With VASP (HSE06), we obtain for F/NH2/OLi-terminated diamond (111) (1:1:1, ε = +3%) an electron affinity χs of -2.36 eV.
With r2SCAN meta-GGA, we obtain for the (10-14) surface of Ga5Al(BO3)6 (space group P-3) a specific surface energy of 0.90 J m⁻².